Co2Rh3 (C2/m) by DFT-r2SCAN -> avg. Bader charge (Co) 0.33 e, avg. Bader charge (Rh) -0.22 e
Ba2InSb2 (Cmc21) by r2SCAN+rVV10 -> real part of the relative permittivity at 633 nm 10, imaginary part of the relative permittivity at 633 nm 7.2
PdSnS4 (P2/m) by DFT-HSE06 -> theoretical bandgap energy 1.01 eV
ordered TiGe0.75Si0.25 (P21/m) by DFT-r2SCAN (remark: metallic, and in good metals electrons carry most of the heat) -> κe (Wiedemann–Franz, 300 K) 24 W/m·K, K/μ 1.66, longitudinal acoustic velocity 6.61 km s⁻¹, transverse acoustic velocity 3.82 km s⁻¹, average acoustic velocity 4.24 km s⁻¹, characteristic Debye temperature Θ 505 K, minimum lattice contribution to the thermal conductivity 1.3 W/m·K
Mg2Ni2Ga3 (C2/m) by DFT-r2SCAN -> nickel 3d occupation number per atom 9.0, mean energy of the filled nickel 3d states measured from the Fermi level -2.11 eV, gallium 4s occupation number per atom 1.2, mean energy of the filled gallium 4s states measured from the Fermi level -6.85 eV, gallium 4p occupation number per atom 2.7, mean energy of the filled gallium 4p states measured from the Fermi level -3.68 eV
LiYSiO4 (P21/c) by DFT-r2SCAN -> E_form -3.27 eV/atom
C3H7N11O2 (Cc) by r2SCAN+rVV10 -> conduction-band effective mass along b 4.7 m0
Ca4Nb2O9 (P1) by DFT-r2SCAN -> theoretical bandgap energy 3.04 eV
Mn2Ni5As3 (Cmc21) by DFT-r2SCAN -> arsenic 4p occupation number per atom 4.0, mean energy of the filled arsenic 4p states measured from the Fermi level -5.25 eV
PdPtZnAl (F-43m) by DFT-r2SCAN -> aluminum 3p occupation number per atom 2.5, mean energy of the filled aluminum 3p states measured from the Fermi level -4.44 eV
Ba2CaCuGa2F14 (C2/c) by DFT-r2SCAN -> conduction-band effective mass along b 37 m0
Eu(CO3)F (C2) by DFT-r2SCAN -> E_form -2.60 eV/atom
SrMg14MnO16 (Pmmm) by r2SCAN+U -> E_form -2.87 eV/atom
Hf3NiZn2Al3 (P-62m) by DFT-r2SCAN -> unscreened free-carrier plasma energy ħω_p 3.09 eV, lowest unscreened intraband plasma energy over electric-field directions 3.01 eV, lowest plasmon frequency 16.16 eV, percentage of solar radiation absorbed by an opaque slab 45 %, light transmittance τv of a 10 nm layer 19 %, bandwidth of hyperbolic dispersion 0.00 eV
MgCrSi4O10 (P4/ncc) by DFT-HSE06 -> maximum absolute site-projected moment within Cr spheres 3.10 μB
Sr2Ti7O16 (R-3) by GW (G0W0 from r2SCAN) -> theoretical lowest direct bandgap 4.22 eV, quasiparticle renormalization factor Z at the VBM 0.73, QP renormalization factor Z_CBM 0.73, theoretical E_gap with SO coupling 4.16 eV, theoretical spin-orbit-corrected direct band-gap energy 4.22 eV